{"formula": "Sc3CuS", "sg": "Cmcm", "xc": "r²SCAN", "distance between the nearest scandium and sulfur atoms [Å]": 2.52, "distance between the nearest scandium and copper atoms [Å]": 2.67}
{"formula": "NaCaBiO3", "sg": "C2/c", "xc": "r²SCAN", "distance between the nearest calcium and oxygen atoms [Å]": 2.36, "distance between the nearest bismuth and oxygen atoms [Å]": 2.38, "distance between the nearest sodium and oxygen atoms [Å]": 2.44}